{"formula": "ZrIn2Ga", "sg": "I4/mmm", "xc": "r2SCAN", "C11 [GPa]": 161, "C12 [GPa]": 88.8, "C13 [GPa]": 43.6, "C33 [GPa]": 169, "C44 [GPa]": 65.5, "C66 [GPa]": 94.4}
{"formula": "Mg₄VN₄", "sg": "P-1, no. 2", "xc": "r2SCAN", "C11 [GPa]": 245, "C12 [GPa]": 71.3, "C13 [GPa]": 81.6, "C22 [GPa]": 252, "C23 [GPa]": 70.0, "C33 [GPa]": 272}
{"formula": "SrBiO3", "sg": "C2/m", "xc": "r2SCAN", "C44 [GPa]": 60.8, "C55 [GPa]": 60.0, "C66 [GPa]": 30.9, "C15 [GPa]": 5.0, "C25 [GPa]": -13.1, "C35 [GPa]": -19.6}
{"formula": "GaCr₃HfSe₈", "sg": "R3m, no. 160", "xc": "r2SCAN", "C11 [GPa]": 104, "C12 [GPa]": 36.0, "C13 [GPa]": 30.8, "C33 [GPa]": 103, "C44 [GPa]": 27.8, "C14 [GPa]": 6.1}
{"formula": "Sc₆Ni₁₆Si₇ G-phase", "xc": "r2SCAN", "C11 [GPa]": 306, "C12 [GPa]": 110, "C44 [GPa]": 88.0}
{"formula": "CaFe₃O(PO₄)₃", "sg": "P2₁/m, no. 11", "xc": "r2SCAN+U", "C44 [GPa]": 34.4, "C55 [GPa]": 42.2, "C66 [GPa]": 56.7, "C15 [GPa]": -8.0, "C25 [GPa]": -4.3, "C35 [GPa]": 3.9}
{"formula": "BaAgInGa2", "sg": "Imm2", "xc": "r2SCAN", "C11 [GPa]": 88.6, "C12 [GPa]": 22.7, "C13 [GPa]": 39.4, "C22 [GPa]": 80.9, "C23 [GPa]": 45.5, "C33 [GPa]": 82.9}
{"formula": "Sn₈Te₄Se₃S", "sg": "R-3m, no. 166", "xc": "r2SCAN+rVV10", "C11 [GPa]": 92.9, "C12 [GPa]": 25.0, "C13 [GPa]": 38.8, "C33 [GPa]": 74.4, "C44 [GPa]": 50.6, "C14 [GPa]": -21.7}